Computed values

* La₄Cu₂O₅Se₂ in P-4m2, #115: DFT (r2SCAN) net moment 0.00 μB per atom
* Ti₈CN₇ in Fm-3m, #225: DFT (r2SCAN) net moment 0.00 μB per atom
* NaSn₂I₄Br in Cmcm, #63: DFT (r2SCAN) net moment 0.00 μB per atom
* Ni11Ge3Se2 in I4/mmm: r2SCAN+rVV10 (remark: the magnetic order is undecided) net moment 0.00 μB per atom
* NbPt₁₂Ga₃ in P4/mmm, #123: DFT (r2SCAN) net moment 0.00 μB per atom
* LaMn₂AuTe₂O₁₂ in P-1, #2: r2SCAN+U net moment 0.00 μB per atom
* SrAgAsO₄ in Cmcm, #63: r2SCANh net moment 0.00 μB per atom
* RbPb₂I₅ in I4/mcm, #140: vdW-DF3-opt2 net moment 0.00 μB per atom
* MgPd₂As in Pnma, #62: DFT (r2SCAN) net moment 0.00 μB per atom
* Sm₃NiAl₃Si₂ in P-62m, #189: DFT (r2SCAN) (remark: 4f moments left out) net moment 0.00 μB per atom
* Bi₆Cu₅O₁₂ in P-1, #2: r2SCAN+U+rVV10 (remark: the magnetic order is undecided) net moment 0.04 μB per atom
* Ti₂₈Al₈C₂₁ in P-3, #147: DFT (LDA) net moment 0.00 μB per atom
* Cs₂Pt(CN)₄ in I4/mcm, #140: DFT (r2SCAN) net moment 0.00 μB per atom
* LaMoSbO₆ in P-42₁m, #113: DFT (r2SCAN) net moment 0.00 μB per atom
* Ag₂CdSnSe₄ in Pc, #7: r2SCAN+rVV10 net moment 0.00 μB per atom
* CsHf5N6 in R-3m: DFT (r2SCAN) net moment 0.00 μB per atom
* Mg₇Ru₂O₉ in P-31m, #162: DFT (r2SCAN) net moment 0.00 μB per atom
* Pb₃Ta₂S₄ in P-3m1, #164: vdW-DF3-opt2 net moment 0.00 μB per atom
* KNa3Sn4O4F12 in Pmc21: hybrid DFT (HSE06) net moment 0.00 μB per atom
* Cr₆Sb₈O₂₅ in P-1, #2: r2SCAN+U net moment 0.00 μB per atom
* Re₃TcC₂ in Pmn2₁, #31: DFT-PBEsol net moment 0.00 μB per atom
* Tl₄Sr₈AuNb₁₁O₄₀ in P4/m, #83: DFT (r2SCAN) net moment 0.00 μB per atom
* TaFeSi₂ in Pbam, #55: DFT (r2SCAN) net moment 0.00 μB per atom
* MgBeH₄ in Pnma, #62: DFT (r2SCAN) net moment 0.00 μB per atom